Computed values

ZrPbO4 (I-4m2) by HSE06 (remark: doubtful: the cell and its end members may not have kept one structure) => mixing energy relative to PbO2 and ZrO2 in the I41/amd structure 25.09 meV/atom